We ran r2SCAN meta-GGA on GaInIrCa in #12 and found that its unscreened plasma energy of free electrons is 4.46 eV, its least unscreened plasma energy over polarisations is 2.82 eV, its lowest plasmon is 13.67 eV, its plasmonic quality −ε1/ε2 at 633 nm is 0.09, its sunlight absorbed by an opaque piece is 42 % and its daylight through a 10 nm film is 32 %.
We ran r²SCAN+U on Mn2FeF8 in I-42m and found that its unscreened plasma energy of free electrons is 1.37 eV, its least unscreened plasma energy over polarisations is 0.17 eV, its lowest plasmon is 0.89 eV, its width of clear window above plasmon is 0.16 eV, its sunlight absorbed by an opaque piece is 87 % and its daylight through a 10 nm film is 94 %.